Task: estimate the DFT-r2SCAN result for tetragonal AuRuZn (P4/nmm, tetragonal).
Answer: permittivity at 633 nm (ε1) -11 and permittivity at 633 nm (ε2) 29

Q: What does DFT-r2SCAN give for monoclinic As₂BPd₈ (C2/m, monoclinic)?
A: The permittivity at 633 nm (ε1) is -3.0 and the permittivity at 633 nm (ε2) is 18.

Task: estimate the DFT-r2SCAN result for CaCu5-type LaNi5 (P6/mmm).
Answer: permittivity at 633 nm (ε1) -6.8 and permittivity at 633 nm (ε2) 25

Task: estimate the DFT-r2SCAN result for trigonal Ni₂RhZn₆ (P-3m1, trigonal).
Answer: permittivity at 633 nm (ε1) -4.6 and permittivity at 633 nm (ε2) 18